Calculated properties

BaSrSi [Pnma]; r²SCAN; rms displacement at 298 K (Ba, a): 0.136 Å; rms displacement at 298 K (Ba, b): 0.152 Å; rms displacement at 298 K (Ba, c): 0.138 Å; rms displacement at 298 K (Sr, a): 0.131 Å; rms displacement at 298 K (Sr, b): 0.116 Å; rms displacement at 298 K (Sr, c): 0.123 Å
rhombohedral RbNdO$_{2}$ [R$\bar{3}$m, no. 166]; r²SCAN; rms displacement at 298 K (Rb, c): 0.106 Å; rms displacement at 298 K (Rb, perpendicular to c): 0.121 Å; rms displacement at 298 K (Nd, c): 0.086 Å; rms displacement at 298 K (Nd, perpendicular to c): 0.066 Å; rms displacement at 298 K (O, c): 0.092 Å; rms displacement at 298 K (O, perpendicular to c): 0.085 Å
rhombohedral Mg$_{2}$Al$_{3}$TiS$_{8}$ [R$\bar{3}$m, no. 166]; r²SCAN; rms displacement at 298 K (S, c): 0.089 Å; rms displacement at 298 K (S, perpendicular to c): 0.090 Å
monoclinic Ag$_{2}$AlTe$_{3}$ [Cc, no. 9]; r²SCAN+rVV10; rms displacement at 298 K (Ag, a): 0.178 Å; rms displacement at 298 K (Ag, b): 0.169 Å; rms displacement at 298 K (Ag, c): 0.175 Å; rms displacement at 298 K (Al, a): 0.142 Å; rms displacement at 298 K (Al, b): 0.140 Å; rms displacement at 298 K (Al, c): 0.141 Å
tetragonal Pr$_{3}$Si$_{6}$N$_{11}$ [P4bm, no. 100]; r²SCAN; rms displacement at 298 K (Pr, c): 0.074 Å; rms displacement at 298 K (Pr, perpendicular to c): 0.058 Å; rms displacement at 298 K (Si, c): 0.053 Å; rms displacement at 298 K (Si, perpendicular to c): 0.053 Å; rms displacement at 298 K (N, c): 0.067 Å; rms displacement at 298 K (N, perpendicular to c): 0.069 Å
orthorhombic Mg$_{2}$RuH$_{4}$ [Cmcm, no. 63]; r²SCAN; rms displacement at 298 K (Mg, a): 0.096 Å; rms displacement at 298 K (Mg, b): 0.088 Å; rms displacement at 298 K (Mg, c): 0.092 Å; rms displacement at 298 K (Ru, a): 0.069 Å; rms displacement at 298 K (Ru, b): 0.065 Å; rms displacement at 298 K (Ru, c): 0.066 Å
Fe2PdO5 [C2/c]; r²SCAN+U; rms displacement at 298 K (O, a): 0.079 Å; rms displacement at 298 K (O, b): 0.070 Å; rms displacement at 298 K (O, c): 0.077 Å
triclinic sodium calcium pyrophosphate (Na$_{2}$CaP$_{2}$O$_{7}$) [P$\bar{1}$, no. 2]; r²SCAN; rms displacement at 298 K (Na, a): 0.127 Å; rms displacement at 298 K (Na, b): 0.150 Å; rms displacement at 298 K (Na, c): 0.140 Å; rms displacement at 298 K (Ca, a): 0.101 Å; rms displacement at 298 K (Ca, b): 0.087 Å; rms displacement at 298 K (Ca, c): 0.089 Å
KYO2 [R-3m]; r²SCAN; rms displacement at 298 K (K, c): 0.095 Å; rms displacement at 298 K (K, perpendicular to c): 0.112 Å; rms displacement at 298 K (Y, c): 0.077 Å; rms displacement at 298 K (Y, perpendicular to c): 0.061 Å; rms displacement at 298 K (O, c): 0.084 Å; rms displacement at 298 K (O, perpendicular to c): 0.078 Å
tetragonal Sr$_{3}$GeO$_{5}$ [P4/ncc, no. 130]; r²SCAN; rms displacement at 298 K (Sr, c): 0.090 Å; rms displacement at 298 K (Sr, perpendicular to c): 0.093 Å; rms displacement at 298 K (Ge, c): 0.064 Å; rms displacement at 298 K (Ge, perpendicular to c): 0.076 Å; rms displacement at 298 K (O, c): 0.103 Å; rms displacement at 298 K (O, perpendicular to c): 0.108 Å
tetragonal lithium pyrosilicate (Li$_{6}$Si$_{2}$O$_{7}$) [P$\bar{4}$2$_{1}$m, no. 113]; r²SCAN; rms displacement at 298 K (Li, c): 0.126 Å; rms displacement at 298 K (Li, perpendicular to c): 0.108 Å; rms displacement at 298 K (Si, c): 0.066 Å; rms displacement at 298 K (Si, perpendicular to c): 0.065 Å; rms displacement at 298 K (O, c): 0.089 Å; rms displacement at 298 K (O, perpendicular to c): 0.096 Å
YCoAl2 [Cmcm]; r²SCAN; rms displacement at 298 K (Y, a): 0.091 Å; rms displacement at 298 K (Y, b): 0.076 Å; rms displacement at 298 K (Y, c): 0.080 Å; rms displacement at 298 K (Co, a): 0.072 Å; rms displacement at 298 K (Co, b): 0.087 Å; rms displacement at 298 K (Co, c): 0.072 Å
monoclinic YSiF$_{7}$ [P2$_{1}$, no. 4]; r²SCAN; rms displacement at 298 K (F, a): 0.112 Å; rms displacement at 298 K (F, b): 0.116 Å; rms displacement at 298 K (F, c): 0.097 Å
orthorhombic Sr$_{2}$CaP$_{4}$ [Fdd2, no. 43]; r²SCAN+rVV10; rms displacement at 298 K (Sr, a): 0.094 Å; rms displacement at 298 K (Sr, b): 0.091 Å; rms displacement at 298 K (Sr, c): 0.100 Å; rms displacement at 298 K (Ca, a): 0.110 Å; rms displacement at 298 K (Ca, b): 0.147 Å; rms displacement at 298 K (Ca, c): 0.088 Å
orthorhombic Ba$_{3}$HfF$_{10}$ [Cmcm, no. 63]; r²SCAN; rms displacement at 298 K (F, a): 0.113 Å; rms displacement at 298 K (F, b): 0.135 Å; rms displacement at 298 K (F, c): 0.132 Å
monoclinic AgAlTeS [Cc, no. 9]; r²SCAN+rVV10; rms displacement at 298 K (Ag, a): 0.166 Å; rms displacement at 298 K (Ag, b): 0.167 Å; rms displacement at 298 K (Ag, c): 0.168 Å; rms displacement at 298 K (Al, a): 0.115 Å; rms displacement at 298 K (Al, b): 0.113 Å; rms displacement at 298 K (Al, c): 0.108 Å